Relaxed structures from a DFT study of Mg on Si's site at the Si core of the basal 30° Shockley partial in SiC (P63mc)

They can include metastable forms and reference structures, such as a clean host or a free molecule. Learned potentials proposed many of the starting structures, and made any amorphous part.

The defect in the perfect supercell (C448MgSi447, charge +1, net moment 3 μB), relaxed in r2SCAN:
896
Lattice="18.6574 -20.1532 -1.5388 18.6574 20.1532 1.5388 0 0 12.3107" pbc="T T T"
Si 17.754 -17.615 0.021
C 17.762 -15.716 0.009
Si 15.981 -15.107 0.003
Si 21.331 -15.107 0.006
C 15.989 -13.222 0.001
C 21.324 -13.222 0.001
Si 14.211 -12.592 0
Si 19.547 -12.592 0
Si 24.879 -12.595 0
C 14.214 -10.7 0
C 19.546 -10.7 0
C 24.877 -10.701 0
Si 10.661 -10.078 0
Si 15.991 -10.075 0
Si 21.324 -10.075 0
Si 26.654 -10.078 0
C 10.662 -8.19 0
C 15.992 -8.188 0
C 21.323 -8.188 0
C 26.653 -8.189 0
Si 7.11 -7.561 0
Si 12.439 -7.558 0
Si 17.769 -7.557 0
Si 23.1 -7.557 0
Si 28.429 -7.559 0
C 7.111 -5.665 0
C 12.44 -5.664 0
C 17.769 -5.663 0
C 23.099 -5.663 0
C 28.429 -5.664 0
Si 5.336 -5.045 0
Si 10.664 -5.041 0
Si 15.993 -5.039 0
Si 21.322 -5.039 0
Si 26.651 -5.04 0
Si 31.98 -5.044 0
C 5.337 -3.154 0
C 10.664 -3.152 0
C 15.993 -3.151 0
C 21.322 -3.151 0
C 26.651 -3.152 0
C 31.981 -3.152 0
Si 3.563 -2.529 0
Si 8.89 -2.521 0
Si 14.217 -2.52 0
Si 19.545 -2.52 0
Si 24.874 -2.52 0
Si 30.201 -2.522 0
C 35.307 -0.695 0.001
C 3.565 -0.629 0
C 8.89 -0.626 0
C 14.217 -0.625 0
C 19.545 -0.625 0
C 24.874 -0.626 0
C 30.199 -0.626 0
Si 5.346 0 0
Si 10.668 -0.001 0
Si 15.994 -0.001 0
Si 21.321 -0.001 0
Si 26.648 -0.001 0
Si 31.971 0 0
C 18.655 -18.26 1.545
Si 20.437 -17.63 1.542
C 15.098 -15.737 1.541
C 20.435 -15.737 1.539
Si 18.659 -15.106 1.547
C 13.325 -13.226 1.539
C 18.658 -13.222 1.54
C 23.99 -13.226 1.54
Si 16.879 -12.592 1.54
Si 22.214 -12.592 1.541
C 11.549 -10.701 1.539
C 16.88 -10.7 1.539
C 22.212 -10.7 1.539
Si 13.325 -10.076 1.54
Si 18.657 -10.075 1.539
Si 23.989 -10.076 1.539
C 7.997 -8.19 1.539
C 13.327 -8.189 1.539
C 18.657 -8.188 1.539
C 23.988 -8.189 1.539
C 29.318 -8.19 1.539
Si 9.774 -7.559 1.539
Si 15.104 -7.557 1.539
Si 20.434 -7.557 1.539
Si 25.764 -7.558 1.539
C 9.775 -5.664 1.539
C 15.104 -5.663 1.539
C 20.434 -5.663 1.539
C 25.764 -5.664 1.539
C 31.094 -5.665 1.539
Si 8 -5.042 1.539
Si 13.328 -5.04 1.539
Si 18.657 -5.039 1.539
Si 23.987 -5.039 1.539
Si 29.315 -5.042 1.539
C 8 -3.152 1.539
C 13.329 -3.151 1.539
C 18.657 -3.151 1.539
C 23.987 -3.151 1.539
C 29.316 -3.152 1.539
Si 6.226 -2.522 1.54
Si 11.553 -2.52 1.539
Si 16.881 -2.52 1.539
Si 22.21 -2.52 1.539
Si 27.537 -2.521 1.539
Si 32.862 -2.526 1.542
C 6.228 -0.626 1.539
C 11.553 -0.626 1.539
C 16.881 -0.625 1.539
C 22.21 -0.625 1.539
C 27.537 -0.626 1.539
Si 2.705 0.008 1.549
Si 8.006 -0.001 1.539
Si 13.33 -0.001 1.539
Si 18.658 -0.001 1.539
Si 23.985 -0.001 1.539
Si 29.311 -0.001 1.54
C 2.674 1.892 1.541
C 8.001 1.888 1.539
C 13.329 1.887 1.539
C 18.657 1.887 1.539
C 23.986 1.887 1.539
C 29.315 1.887 1.539
C 34.642 1.893 1.544
Si 4.455 2.525 1.541
Si 9.779 2.519 1.539
Si 15.106 2.518 1.539
Si 20.434 2.518 1.539
Si 25.762 2.519 1.539
Si 31.089 2.52 1.54
C 4.447 4.416 1.54
C 9.775 4.413 1.539
C 15.104 4.413 1.539
C 20.434 4.413 1.539
C 25.764 4.413 1.539
C 31.093 4.414 1.539
Si 8 5.039 1.539
Si 13.328 5.036 1.539
Si 18.657 5.036 1.539
Si 23.986 5.036 1.539
Si 29.315 5.038 1.539
C 7.997 6.926 1.539
C 13.327 6.925 1.539
C 18.657 6.925 1.539
C 23.988 6.925 1.539
C 29.317 6.926 1.539
Si 11.551 7.556 1.539
Si 16.881 7.554 1.539
Si 22.211 7.555 1.539
Si 27.54 7.557 1.539
C 16.88 9.45 1.539
C 11.549 9.451 1.539
C 22.211 9.45 1.539
C 27.542 9.451 1.539
Si 13.326 10.072 1.539
Si 18.657 10.071 1.539
Si 23.989 10.072 1.539
C 13.325 11.962 1.539
C 18.657 11.961 1.539
C 23.99 11.961 1.539
Si 15.101 12.589 1.539
Si 20.434 12.589 1.539
C 15.101 14.485 1.539
C 20.434 14.489 1.539
Si 18.657 15.11 1.539
C 18.657 17.03 1.539
Si 16.844 17.61 1.539
Mg 18.655 20.106 1.539
Si 18.646 -20.144 1.57
C 32.842 -0.628 1.552
Si 34.617 0.008 1.564
C 1.005 -0.696 1.735
Si 17.763 -17.626 3.083
C 17.767 -15.736 3.08
Si 15.988 -15.11 3.079
Si 21.326 -15.113 3.079
C 15.991 -13.225 3.078
C 21.324 -13.226 3.078
Si 14.213 -12.593 3.078
Si 19.548 -12.591 3.08
Si 24.879 -12.595 3.078
C 14.215 -10.7 3.078
C 19.546 -10.699 3.078
C 24.877 -10.701 3.078
Si 10.661 -10.078 3.078
Si 15.991 -10.075 3.078
Si 21.323 -10.075 3.078
Si 26.654 -10.078 3.078
C 10.662 -8.189 3.078
C 15.992 -8.188 3.078
C 21.323 -8.188 3.078
C 26.653 -8.19 3.078
Si 7.109 -7.561 3.078
Si 12.439 -7.558 3.078
Si 17.769 -7.557 3.078
Si 23.099 -7.557 3.078
Si 28.429 -7.559 3.078
C 7.11 -5.665 3.078
C 12.44 -5.664 3.078
C 17.769 -5.663 3.078
C 23.099 -5.663 3.078
C 28.428 -5.664 3.078
Si 5.335 -5.045 3.078
Si 10.664 -5.041 3.078
Si 15.993 -5.039 3.078
Si 21.322 -5.039 3.078
Si 26.651 -5.04 3.078
Si 31.979 -5.045 3.079
C 5.337 -3.154 3.079
C 10.664 -3.152 3.078
C 15.993 -3.151 3.078
C 21.322 -3.151 3.078
C 26.651 -3.152 3.078
C 31.978 -3.154 3.081
Si 3.563 -2.526 3.081
Si 8.89 -2.521 3.078
Si 14.217 -2.52 3.078
Si 19.545 -2.52 3.078
Si 24.873 -2.52 3.078
Si 30.2 -2.522 3.079
C 3.582 -0.629 3.093
C 8.889 -0.626 3.078
C 14.217 -0.625 3.078
C 19.545 -0.625 3.078
C 24.874 -0.626 3.078
C 30.196 -0.627 3.081
C 35.532 -0.629 3.082
Si 5.355 0.002 3.081
Si 10.667 -0.001 3.078
Si 15.994 -0.001 3.078
Si 21.321 -0.001 3.078
Si 26.648 -0.001 3.078
Si 31.965 0.003 3.091
C 5.338 1.888 3.079
C 10.664 1.887 3.078
C 15.993 1.887 3.078
C 21.322 1.887 3.078
C 26.651 1.887 3.078
C 31.977 1.889 3.081
Si 7.116 2.521 3.078
Si 12.442 2.519 3.078
Si 17.77 2.518 3.078
Si 23.098 2.518 3.078
Si 28.425 2.519 3.078
Si 33.75 2.525 3.084
C 7.111 4.414 3.078
C 12.44 4.413 3.078
C 17.769 4.413 3.078
C 23.099 4.413 3.078
C 28.428 4.413 3.078
Si 5.336 5.04 3.08
Si 10.664 5.037 3.078
Si 15.993 5.036 3.078
Si 21.322 5.036 3.078
Si 26.65 5.037 3.078
Si 31.978 5.041 3.079
C 10.662 6.925 3.078
C 15.992 6.925 3.078
C 21.322 6.925 3.078
C 26.652 6.925 3.078
Si 8.886 7.557 3.078
Si 14.216 7.555 3.078
Si 19.546 7.554 3.078
Si 24.875 7.556 3.078
Si 30.204 7.558 3.078
C 19.546 9.45 3.078
C 8.884 9.451 3.078
C 14.215 9.45 3.078
C 24.877 9.45 3.078
Si 10.661 10.074 3.078
Si 15.992 10.072 3.078
Si 21.323 10.072 3.078
Si 26.653 10.074 3.078
C 15.991 11.962 3.078
C 21.323 11.963 3.078
Si 12.436 12.592 3.078
Si 17.769 12.589 3.077
Si 23.102 12.589 3.078
C 17.768 14.489 3.077
C 23.105 14.484 3.078
Si 15.987 15.099 3.082
Si 21.329 15.099 3.078
C 15.983 16.987 3.089
C 21.337 16.987 3.078
Si 19.564 17.608 3.106
C 18.654 -18.263 4.617
Si 20.435 -17.633 4.617
C 15.101 -15.738 4.617
C 20.434 -15.739 4.617
Si 18.658 -15.111 4.617
C 13.325 -13.226 4.617
C 18.658 -13.225 4.617
C 23.989 -13.227 4.617
Si 16.88 -12.593 4.617
Si 22.214 -12.594 4.617
C 11.549 -10.701 4.617
C 16.88 -10.7 4.617
C 22.212 -10.701 4.617
Si 13.326 -10.076 4.617
Si 18.657 -10.075 4.617
Si 23.989 -10.077 4.617
C 7.997 -8.19 4.617
C 13.327 -8.189 4.617
C 18.657 -8.188 4.617
C 23.988 -8.189 4.617
C 29.317 -8.19 4.617
Si 9.774 -7.559 4.617
Si 15.104 -7.557 4.617
Si 20.434 -7.557 4.617
Si 25.764 -7.558 4.617
C 9.775 -5.664 4.617
C 15.104 -5.663 4.617
C 20.434 -5.663 4.617
C 25.764 -5.664 4.617
C 31.092 -5.666 4.617
Si 7.999 -5.042 4.617
Si 13.328 -5.04 4.617
Si 18.657 -5.039 4.617
Si 23.986 -5.039 4.617
Si 29.315 -5.042 4.617
C 8 -3.152 4.617
C 13.329 -3.151 4.617
C 18.657 -3.151 4.617
C 23.986 -3.151 4.617
C 29.314 -3.153 4.618
Si 6.226 -2.523 4.618
Si 11.553 -2.52 4.617
Si 16.881 -2.52 4.617
Si 22.209 -2.52 4.616
Si 27.537 -2.521 4.617
Si 32.866 -2.523 4.618
C 0.892 -0.629 4.638
C 6.23 -0.627 4.62
C 11.553 -0.626 4.617
C 16.881 -0.625 4.617
C 22.209 -0.625 4.617
C 27.536 -0.626 4.617
C 32.866 -0.626 4.619
Si 2.672 0 4.62
Si 8.007 0 4.617
Si 13.33 -0.001 4.617
Si 18.657 -0.001 4.617
Si 23.985 -0.001 4.616
Si 29.309 0 4.62
Si 34.638 0 4.622
C 2.667 1.887 4.617
C 8.001 1.887 4.617
C 13.329 1.887 4.617
C 18.657 1.887 4.617
C 23.986 1.887 4.617
C 29.314 1.888 4.617
C 34.645 1.889 4.618
Si 4.448 2.52 4.617
Si 9.779 2.519 4.617
Si 15.106 2.518 4.617
Si 20.434 2.518 4.617
Si 25.761 2.519 4.617
Si 31.087 2.522 4.619
C 4.444 4.413 4.617
C 9.775 4.413 4.617
C 15.105 4.413 4.617
C 20.434 4.413 4.617
C 25.763 4.413 4.617
C 31.092 4.415 4.618
Si 8 5.038 4.617
Si 13.329 5.036 4.617
Si 18.657 5.036 4.617
Si 23.986 5.036 4.617
Si 29.314 5.039 4.617
C 7.997 6.926 4.617
C 13.327 6.925 4.617
C 18.657 6.925 4.616
C 23.987 6.925 4.617
C 29.317 6.926 4.617
Si 11.551 7.556 4.617
Si 16.881 7.554 4.617
Si 22.21 7.555 4.617
Si 27.54 7.557 4.617
C 16.88 9.45 4.617
C 11.549 9.45 4.617
C 22.211 9.45 4.617
C 27.542 9.451 4.617
Si 13.326 10.072 4.617
Si 18.657 10.071 4.617
Si 23.988 10.072 4.617
C 13.325 11.961 4.617
C 18.657 11.962 4.617
C 23.989 11.962 4.617
Si 15.101 12.588 4.618
Si 20.435 12.589 4.618
C 15.1 14.483 4.62
C 20.434 14.486 4.617
Si 18.655 15.099 4.621
C 18.65 16.986 4.627
Si 16.876 17.624 4.62
Si 17.763 -17.627 6.15
C 17.767 -15.736 6.154
Si 15.988 -15.11 6.154
Si 21.326 -15.113 6.154
C 15.991 -13.225 6.155
C 21.324 -13.226 6.155
Si 14.213 -12.593 6.155
Si 19.548 -12.591 6.154
Si 24.879 -12.595 6.155
C 14.215 -10.701 6.155
C 19.546 -10.699 6.155
C 24.877 -10.701 6.155
Si 10.661 -10.078 6.155
Si 15.991 -10.075 6.155
Si 21.323 -10.075 6.155
Si 26.654 -10.078 6.155
C 10.662 -8.189 6.155
C 15.992 -8.188 6.155
C 21.323 -8.188 6.155
C 26.652 -8.19 6.156
Si 7.109 -7.56 6.155
Si 12.439 -7.558 6.155
Si 17.769 -7.557 6.155
Si 23.099 -7.557 6.155
Si 28.429 -7.56 6.155
C 7.109 -5.664 6.155
C 12.44 -5.664 6.155
C 17.769 -5.663 6.155
C 23.099 -5.663 6.155
C 28.428 -5.665 6.155
Si 5.334 -5.043 6.155
Si 10.664 -5.041 6.156
Si 15.993 -5.039 6.155
Si 21.322 -5.039 6.155
Si 26.651 -5.041 6.156
Si 31.98 -5.043 6.156
C 5.334 -3.152 6.155
C 10.665 -3.152 6.155
C 15.993 -3.151 6.155
C 21.322 -3.151 6.155
C 26.65 -3.152 6.155
C 31.98 -3.153 6.156
Si 3.558 -2.523 6.155
Si 8.89 -2.521 6.155
Si 14.217 -2.52 6.155
Si 19.545 -2.52 6.155
Si 24.873 -2.52 6.155
Si 30.201 -2.521 6.156
C 3.561 -0.627 6.155
C 8.891 -0.626 6.155
C 14.217 -0.625 6.155
C 19.545 -0.625 6.155
C 24.873 -0.626 6.155
C 30.201 -0.626 6.155
C 35.532 -0.626 6.156
Si 5.34 -0.001 6.155
Si 10.669 -0.001 6.155
Si 15.994 -0.002 6.155
Si 21.321 -0.001 6.155
Si 26.647 -0.001 6.155
Si 31.975 0 6.156
Si 37.302 0.006 6.156
C 5.334 1.887 6.155
C 10.665 1.887 6.155
C 15.993 1.887 6.155
C 21.322 1.887 6.155
C 26.65 1.887 6.155
C 31.979 1.888 6.155
Si 7.114 2.52 6.155
Si 12.442 2.519 6.155
Si 17.77 2.518 6.155
Si 23.098 2.518 6.155
Si 28.424 2.52 6.155
Si 33.753 2.522 6.156
C 7.11 4.413 6.155
C 12.44 4.413 6.155
C 17.769 4.413 6.155
C 23.099 4.413 6.155
C 28.427 4.414 6.155
Si 5.335 5.039 6.155
Si 10.664 5.037 6.155
Si 15.993 5.036 6.155
Si 21.322 5.036 6.155
Si 26.65 5.037 6.155
Si 31.979 5.041 6.155
C 10.662 6.925 6.155
C 15.992 6.925 6.155
C 21.322 6.925 6.155
C 26.652 6.926 6.155
Si 8.886 7.557 6.155
Si 14.216 7.555 6.155
Si 19.546 7.554 6.155
Si 24.875 7.556 6.155
Si 30.205 7.558 6.155
C 14.215 9.45 6.155
C 19.546 9.45 6.155
C 8.884 9.451 6.155
C 24.877 9.451 6.156
Si 10.661 10.074 6.155
Si 15.991 10.07 6.156
Si 21.323 10.072 6.156
Si 26.653 10.074 6.156
C 15.991 11.96 6.156
C 21.323 11.962 6.156
Si 12.436 12.592 6.156
Si 17.767 12.587 6.157
Si 23.101 12.591 6.156
C 17.765 14.483 6.158
C 23.101 14.488 6.155
Si 15.988 15.107 6.157
Si 21.324 15.108 6.156
C 15.988 16.999 6.157
C 21.324 17.001 6.155
Si 19.547 17.626 6.16
Si 18.647 -20.144 7.664
C 18.656 -18.26 7.689
Si 20.437 -17.63 7.692
C 15.099 -15.737 7.692
C 20.435 -15.737 7.694
Si 18.659 -15.106 7.687
C 13.325 -13.226 7.694
C 18.658 -13.222 7.693
C 23.99 -13.226 7.694
Si 16.879 -12.592 7.693
Si 22.214 -12.592 7.692
C 11.549 -10.701 7.694
C 16.88 -10.7 7.694
C 22.212 -10.7 7.694
Si 13.326 -10.076 7.694
Si 18.657 -10.075 7.694
Si 23.989 -10.076 7.694
C 7.997 -8.19 7.694
C 13.327 -8.189 7.694
C 18.657 -8.188 7.694
C 23.988 -8.189 7.694
C 29.317 -8.19 7.694
Si 9.774 -7.559 7.694
Si 15.104 -7.557 7.694
Si 20.434 -7.557 7.694
Si 25.764 -7.558 7.694
C 9.775 -5.664 7.694
C 15.104 -5.663 7.694
C 20.434 -5.663 7.694
C 25.764 -5.664 7.694
C 31.092 -5.666 7.694
Si 7.999 -5.042 7.694
Si 13.328 -5.04 7.694
Si 18.657 -5.039 7.694
Si 23.986 -5.04 7.694
Si 29.315 -5.042 7.694
C 8 -3.152 7.694
C 13.329 -3.151 7.694
C 18.657 -3.151 7.694
C 23.986 -3.151 7.694
C 29.314 -3.153 7.694
Si 6.226 -2.523 7.693
Si 11.553 -2.52 7.694
Si 16.881 -2.52 7.694
Si 22.209 -2.52 7.694
Si 27.537 -2.521 7.694
Si 32.866 -2.523 7.693
C 0.892 -0.629 7.673
C 6.23 -0.627 7.691
C 11.553 -0.626 7.694
C 16.881 -0.625 7.694
C 22.209 -0.625 7.694
C 27.536 -0.626 7.694
C 32.866 -0.626 7.692
Si 2.672 0 7.691
Si 8.007 0 7.694
Si 13.331 -0.001 7.694
Si 18.657 -0.001 7.694
Si 23.985 -0.001 7.694
Si 29.309 0 7.691
Si 34.638 0 7.689
C 2.667 1.887 7.694
C 8.001 1.887 7.694
C 13.329 1.887 7.694
C 18.657 1.887 7.694
C 23.986 1.887 7.694
C 29.314 1.888 7.694
C 34.645 1.889 7.693
Si 4.448 2.52 7.694
Si 9.779 2.519 7.694
Si 15.106 2.518 7.694
Si 20.434 2.518 7.694
Si 25.761 2.519 7.694
Si 31.087 2.522 7.692
C 4.444 4.413 7.694
C 9.775 4.413 7.694
C 15.105 4.413 7.694
C 20.434 4.413 7.694
C 25.763 4.413 7.694
C 31.092 4.415 7.694
Si 8 5.038 7.694
Si 13.329 5.036 7.694
Si 18.657 5.036 7.694
Si 23.986 5.036 7.694
Si 29.314 5.039 7.694
C 7.997 6.926 7.694
C 13.327 6.925 7.694
C 18.657 6.925 7.694
C 23.987 6.925 7.694
C 29.317 6.926 7.694
Si 11.551 7.556 7.694
Si 16.881 7.554 7.694
Si 22.211 7.555 7.694
Si 27.54 7.557 7.694
C 16.881 9.449 7.694
C 11.549 9.45 7.694
C 22.211 9.45 7.694
C 27.542 9.451 7.694
Si 13.326 10.072 7.694
Si 18.657 10.07 7.694
Si 23.988 10.073 7.694
C 13.325 11.962 7.694
C 18.658 11.96 7.694
C 23.989 11.963 7.694
Si 15.101 12.59 7.694
Si 20.435 12.59 7.694
C 15.1 14.486 7.694
C 20.434 14.488 7.694
Si 18.656 15.105 7.694
C 18.654 16.997 7.694
Si 16.877 17.629 7.694
Si 17.754 -17.615 9.213
C 17.762 -15.716 9.224
Si 15.982 -15.107 9.23
Si 21.331 -15.107 9.227
C 15.989 -13.222 9.233
C 21.324 -13.222 9.232
Si 14.211 -12.592 9.233
Si 19.547 -12.592 9.233
Si 24.879 -12.595 9.233
C 14.214 -10.7 9.233
C 19.546 -10.7 9.233
C 24.877 -10.701 9.233
Si 10.661 -10.078 9.233
Si 15.991 -10.075 9.233
Si 21.324 -10.075 9.233
Si 26.654 -10.078 9.233
C 10.662 -8.19 9.233
C 15.992 -8.188 9.233
C 21.323 -8.188 9.233
C 26.653 -8.19 9.233
Si 7.11 -7.561 9.233
Si 12.439 -7.558 9.233
Si 17.769 -7.557 9.233
Si 23.1 -7.557 9.233
Si 28.429 -7.559 9.233
C 7.11 -5.665 9.233
C 12.44 -5.664 9.233
C 17.769 -5.663 9.233
C 23.099 -5.663 9.233
C 28.428 -5.664 9.233
Si 5.335 -5.045 9.232
Si 10.664 -5.041 9.233
Si 15.993 -5.039 9.233
Si 21.322 -5.039 9.233
Si 26.651 -5.04 9.233
Si 31.979 -5.045 9.232
C 5.337 -3.154 9.232
C 10.664 -3.152 9.233
C 15.993 -3.151 9.233
C 21.322 -3.151 9.233
C 26.651 -3.152 9.233
C 31.978 -3.154 9.23
Si 3.563 -2.526 9.23
Si 8.89 -2.521 9.233
Si 14.217 -2.52 9.233
Si 19.545 -2.52 9.233
Si 24.873 -2.52 9.233
Si 30.2 -2.522 9.232
C 3.582 -0.629 9.218
C 8.89 -0.626 9.233
C 14.217 -0.625 9.233
C 19.545 -0.625 9.233
C 24.874 -0.626 9.233
C 30.196 -0.627 9.23
C 35.533 -0.629 9.229
Si 5.355 0.002 9.23
Si 10.667 -0.001 9.233
Si 15.994 -0.001 9.233
Si 21.321 -0.001 9.233
Si 26.648 -0.001 9.233
Si 31.965 0.002 9.22
C 5.338 1.889 9.232
C 10.665 1.887 9.233
C 15.993 1.887 9.233
C 21.322 1.887 9.233
C 26.651 1.887 9.233
C 31.977 1.889 9.23
Si 7.116 2.521 9.232
Si 12.442 2.518 9.233
Si 17.77 2.518 9.233
Si 23.098 2.518 9.233
Si 28.425 2.519 9.233
Si 33.75 2.525 9.227
C 7.111 4.414 9.232
C 12.44 4.413 9.233
C 17.769 4.413 9.233
C 23.099 4.413 9.233
C 28.428 4.413 9.233
Si 5.336 5.04 9.231
Si 10.664 5.037 9.233
Si 15.993 5.036 9.233
Si 21.322 5.036 9.233
Si 26.65 5.037 9.233
Si 31.978 5.041 9.232
C 10.662 6.925 9.233
C 15.992 6.925 9.233
C 21.322 6.925 9.233
C 26.652 6.925 9.233
Si 8.886 7.557 9.233
Si 14.216 7.555 9.233
Si 19.546 7.554 9.233
Si 24.875 7.556 9.233
Si 30.204 7.558 9.233
C 14.215 9.45 9.233
C 19.546 9.45 9.233
C 8.884 9.451 9.233
C 24.877 9.45 9.233
Si 10.661 10.074 9.233
Si 15.991 10.07 9.233
Si 21.323 10.072 9.233
Si 26.653 10.074 9.233
C 15.991 11.96 9.233
C 21.323 11.962 9.233
Si 12.436 12.592 9.233
Si 17.767 12.587 9.232
Si 23.101 12.591 9.233
C 17.765 14.483 9.231
C 23.101 14.488 9.233
Si 15.988 15.107 9.232
Si 21.324 15.108 9.233
C 15.988 16.999 9.231
C 21.324 17.001 9.233
Si 19.547 17.626 9.229
C 1.005 -0.696 10.577
Si 34.618 0.008 10.748
C 18.657 -18.058 10.772
Si 20.461 -17.617 10.772
C 15.101 -15.737 10.772
C 20.445 -15.717 10.772
Si 18.657 -15.112 10.772
C 13.325 -13.226 10.772
C 18.657 -13.224 10.772
C 23.989 -13.226 10.772
Si 16.879 -12.592 10.772
Si 22.214 -12.592 10.772
C 11.549 -10.701 10.772
C 16.88 -10.7 10.772
C 22.212 -10.7 10.772
Si 13.325 -10.076 10.772
Si 18.657 -10.075 10.772
Si 23.989 -10.076 10.772
C 7.997 -8.19 10.772
C 13.327 -8.189 10.772
C 18.657 -8.188 10.772
C 23.988 -8.189 10.772
C 29.318 -8.19 10.772
Si 9.774 -7.559 10.772
Si 15.104 -7.557 10.772
Si 20.434 -7.557 10.772
Si 25.764 -7.558 10.772
C 9.775 -5.664 10.772
C 15.104 -5.663 10.772
C 20.434 -5.663 10.772
C 25.764 -5.664 10.772
C 31.094 -5.665 10.772
Si 8 -5.042 10.772
Si 13.328 -5.04 10.772
Si 18.657 -5.039 10.772
Si 23.987 -5.039 10.772
Si 29.315 -5.042 10.772
C 8 -3.152 10.772
C 13.329 -3.151 10.772
C 18.657 -3.151 10.772
C 23.987 -3.151 10.772
C 29.316 -3.152 10.772
Si 6.227 -2.522 10.771
Si 11.553 -2.52 10.772
Si 16.881 -2.52 10.772
Si 22.21 -2.52 10.772
Si 27.537 -2.521 10.772
Si 32.862 -2.526 10.769
C 6.228 -0.626 10.772
C 11.553 -0.626 10.772
C 16.881 -0.625 10.772
C 22.21 -0.625 10.772
C 27.537 -0.626 10.772
C 32.842 -0.628 10.759
Si 2.705 0.008 10.762
Si 8.006 -0.001 10.772
Si 13.33 -0.001 10.772
Si 18.658 -0.001 10.772
Si 23.985 -0.001 10.772
Si 29.311 -0.001 10.771
C 2.674 1.892 10.77
C 8.001 1.888 10.772
C 13.329 1.887 10.772
C 18.657 1.887 10.772
C 23.986 1.887 10.772
C 29.315 1.887 10.772
C 34.642 1.893 10.768
Si 4.455 2.524 10.77
Si 9.779 2.519 10.772
Si 15.106 2.518 10.772
Si 20.434 2.518 10.772
Si 25.762 2.519 10.772
Si 31.089 2.52 10.771
C 4.447 4.416 10.771
C 9.775 4.413 10.772
C 15.105 4.413 10.772
C 20.434 4.413 10.772
C 25.764 4.413 10.772
C 31.093 4.414 10.772
Si 8 5.039 10.772
Si 13.328 5.036 10.772
Si 18.657 5.036 10.772
Si 23.986 5.036 10.772
Si 29.315 5.038 10.772
C 7.997 6.926 10.772
C 13.327 6.925 10.772
C 18.657 6.925 10.772
C 23.988 6.925 10.772
C 29.317 6.926 10.772
Si 11.551 7.556 10.772
Si 16.881 7.554 10.772
Si 22.211 7.555 10.772
Si 27.54 7.557 10.772
C 16.88 9.45 10.772
C 11.549 9.45 10.772
C 22.211 9.45 10.772
C 27.542 9.451 10.772
Si 13.326 10.072 10.772
Si 18.657 10.071 10.772
Si 23.988 10.072 10.772
C 13.325 11.961 10.772
C 18.657 11.962 10.772
C 23.989 11.962 10.771
Si 15.101 12.588 10.771
Si 20.435 12.589 10.771
C 15.1 14.483 10.769
C 20.434 14.486 10.771
Si 18.655 15.099 10.768
C 18.651 16.987 10.762
Si 16.876 17.624 10.768
C 5.336 1.888 12.311
C 10.665 1.887 12.311
C 15.993 1.887 12.311
C 21.322 1.887 12.311
C 26.651 1.887 12.311
C 31.98 1.887 12.311
Si 7.116 2.521 12.311
Si 12.442 2.518 12.311
Si 17.77 2.518 12.311
Si 23.098 2.518 12.311
Si 28.425 2.519 12.311
Si 33.753 2.523 12.311
C 7.111 4.414 12.311
C 12.44 4.413 12.311
C 17.769 4.413 12.311
C 23.099 4.413 12.311
C 28.428 4.413 12.311
Si 5.336 5.041 12.311
Si 10.664 5.037 12.311
Si 15.993 5.036 12.311
Si 21.322 5.036 12.311
Si 26.651 5.037 12.311
Si 31.978 5.04 12.311
C 10.662 6.925 12.311
C 15.992 6.925 12.311
C 21.322 6.925 12.311
C 26.652 6.925 12.311
Si 8.886 7.557 12.311
Si 14.216 7.555 12.311
Si 19.546 7.554 12.311
Si 24.875 7.555 12.311
Si 30.204 7.558 12.311
C 8.884 9.451 12.311
C 14.215 9.45 12.311
C 19.546 9.45 12.311
C 24.877 9.45 12.31
Si 10.661 10.074 12.311
Si 15.992 10.072 12.311
Si 21.323 10.072 12.311
Si 26.654 10.074 12.311
C 15.991 11.962 12.311
C 21.323 11.963 12.311
Si 12.436 12.592 12.311
Si 17.769 12.589 12.312
Si 23.102 12.589 12.311
C 17.768 14.489 12.312
C 23.105 14.484 12.311
Si 15.987 15.099 12.307
Si 21.329 15.099 12.31
C 15.983 16.987 12.3
C 21.337 16.987 12.31
Si 19.564 17.609 12.283
